First-principles data

CsGaH4 (100) (#62) (4.9 Å thick film) was studied in vdW-DF-cx, where its electron affinity equals 0.73 eV.